Simulation summary

1. alpha-Ge3N4: HSE06@PBE theoretical bandgap energy 3.7 eV
2. orthorhombic AlB2N3 (No. 63), at 8 GPa: HSE06@PBE theoretical bandgap energy 3.8 eV